DFT results

## Cr2FeS2Se2 (C2/m)
DFT-PBE results
volume: 17 Å³ per atom